With PBEsol, we obtain for the (100) surface of PdCu5 [Cmmm] (7.3 Å film) a workfunction of 4.81 eV.
Calculations on the tetragonal PtNi2Cu5 (100) surface [I4/mmm, no. 139] (d_slab = 3.6 Å) with LDA yield a workfunction of 5.21 eV.
Calculations on the (100) surface of EuNiGe3 [I4mm] (6.4 Å film) with PBEsol yield a workfunction of 4.07 eV.
In experiments on VSi2 (P6222), the work function is 3.2 eV (298 K). Calculations on the (11-20) surface of C40 VSi2 [P6222] (5.3 Å film) with HSE06 yield a workfunction of 4.36 eV.
With SG4, we obtain for the tetragonal ordered RuGe0.25Si0.75 (110) surface [P4/mmm, no. 123] (d_slab = 10.4 Å) a workfunction of 4.80 eV.
With PBEsol, we obtain for the (100) surface of La3Ir [Pnma] (7.3 Å film) a workfunction of 2.96 eV.
With LDA, we obtain for the (110) surface of AgCuAl3 [I4mm] (11.9 Å film) a workfunction of 4.52 eV.
Calculations on the L12 TaIr3 (311) surface (d_slab = 5.9 Å) with r²SCAN yield a workfunction of 4.65 eV.
With BEEF-vdW, we obtain for the orthorhombic TaAu5 (010) surface [Amm2, no. 38] (d_slab = 8.4 Å) (remark: doubtful: the cells may differ in a second way, such as a distortion that only some of them made, so their differences needn't come from the stated change) a workfunction of 5.00 eV.
With HISS, we obtain for a tellurium dopant on an iodine site (next to 1 Bi, 4 I, 4 O and 4 Y) in a sheet of YBiO2I2 (1 in every 8 substituted) (remark: doubtful: the run may have ended in a false, metastable or unconverged electronic or spin state) a workfunction of 6.69 eV.
With HSE06, we obtain for the (10-10) surface of Ru2Ir2CuAl3 [R-3m] (6.1 Å film) a workfunction of 4.66 eV.
With HSE06, we obtain for the (110) surface of TiRu5Si4 [P4/mmm] (4.2 Å film) a workfunction of 4.58 eV.
Calculations on a (110)-oriented slab of TiAuZn2 (thickness: approx. 9 Å) with HSE06 yield a workfunction of 4.55 eV.
With r²SCAN, we obtain for a (100) film of HfGe2BiO8 (about 10 Å thick, with Se for the outermost O) a workfunction of 6.05 eV.
With HSEsol, we obtain for the hexagonal Nb4AuSiC2 (11-20) surface [P-6m2, no. 187] (d_slab = 6.3 Å) a workfunction of 3.76 eV.
With PBEsol, we obtain for the trigonal RuRhCoAl (11-20) surface [P3m1, no. 156] (d_slab = 6.8 Å) a workfunction of 4.46 eV.